pyrochlore Lu2Zr2O7 in Fd-3m
functional: PBEsol
remark: without LO-TO splitting
highest-frequency Γ mode without LO–TO splitting: 780 cm-1